Q: What does DFT (PBE) give for a neutral Ni-on-Te antisite defect (Ni_Te) in NiTe2 (space group Pa-3) (supercell size: 24 atoms, chemical potential limit: Te-rich) (remark: doubtful: it includes the strain energy of another functional's geometry)?
A: The formation energy is 2.3 eV.

Q: What does SevenNet-l3i5 (machine-learned potential) give for a neutral N self-interstitial (N_i) in Al3GaN4 (space group Pm-3m) (32-atom cell, μi = μi(pure element))?
A: The formation energy is 3.0 eV.

Task: estimate the DFT (r2SCAN) result for a neutral vacancy on the Nb sublattice (V_Nb) in a sheet of PdNb2S6 (27-atom cell, μi = μi(pure element)).
Answer: formation energy 6.5 eV

Task: estimate the MACE-MPA-0 (machine-learned potential) result for a neutral Ag-on-C antisite defect (Ag_C) in KMo2AgC2 (space group P-6m2) (24-atom cell, μi = μi(pure element)).
Answer: formation energy 2.7 eV

Q: What does DFT (PBEsol) give for a neutral vacancy on the Pt sublattice (V_Pt) (site 2 of 2) in BaSrPt2Sb6 (space group C2) (30-atom cell, μi = μi(pure element)) (remark: doubtful: it includes the strain energy of another functional's geometry)?
A: The formation energy is 0.8 eV.

Task: estimate the r2SCAN+rVV10 result for a neutral H interstitial in 2H-MoS2 (space group P63/mmc) (under +2.4% of biaxial strain in the (0001) plane, 24-atom cell, Mo-rich) (remark: doubtful: it includes the strain energy of another functional's geometry).
Answer: formation energy 1.6 eV

Task: estimate the MACE-MPA-0 (machine-learned potential) result for a neutral vacancy on the Ta sublattice (V_Ta) (next to 5 C and 1 Si) in Ta3NbC3Si (space group Immm) (32-atom cell, μi = μi(pure element)).
Answer: formation energy 2.0 eV

Q: What does DFT (PBEsol) give for a neutral Bi-on-Sb antisite defect (Bi_Sb) in GeBi2Sb2Te7 (space group P-3m1) (36-atom cell, μi = μi(pure element)) (remark: doubtful: it includes the strain energy of another functional's geometry)?
A: The formation energy is -0.3 eV.

Q: What does PBE+D3(BJ) give for a neutral Hg-on-Mg antisite defect (Hg_Mg) (site 1 of 2) in Mg3HgO4 (space group Cmmm) (32-atom cell, μi = μi(pure element)) (remark: doubtful: it includes the strain energy of another functional's geometry)?
A: The formation energy is 4.3 eV.

Task: estimate the DFT (PBE) result for a neutral S-on-Se antisite defect (S_Se) in Zn2SSe (space group R3m) (28-atom cell, μi = μi(pure element)).
Answer: formation energy -0.2 eV

Q: What does PET-OMat-S (machine-learned potential) give for a neutral H interstitial in C (space group Fmmm) (24-atom cell, from the pure elements) (remark: doubtful: it includes the strain energy of another functional's geometry)?
A: The formation energy is 1.1 eV.

Task: estimate the MACE-MPA-0 (machine-learned potential) result for a neutral Mg-on-Zn antisite defect (Mg_Zn) in MgZnO2 (space group C2/m) (32-atom cell, μi = μi(pure element)).
Answer: formation energy -2.8 eV

Task: estimate the MACE-MPA-0 (machine-learned potential) result for a neutral N interstitial in W3MoB8 (space group P3m1) (48-atom cell, from the pure elements).
Answer: formation energy 2.1 eV

Task: estimate the DFT (PBE) result for a neutral vacancy on the Zr sublattice (V_Zr) in HfZrN2 (space group P-6m2) (36-atom cell, μi = μi(pure element)).
Answer: formation energy 3.7 eV

Q: What does vdW-DF-cx give for a neutral vacancy on the Zn sublattice (V_Zn) (site 2 of 3) in CdZn6O7 (space group C2/m) (42-atom cell, μi = μi(pure element)) (remark: doubtful: it includes the strain energy of another functional's geometry)?
A: The formation energy is 4.9 eV.

Task: estimate the DFT (PBEsol) result for a neutral Ti-on-Ta antisite in TiTaAl4 (space group Imma) (24-atom cell, from the pure elements).
Answer: formation energy -0.7 eV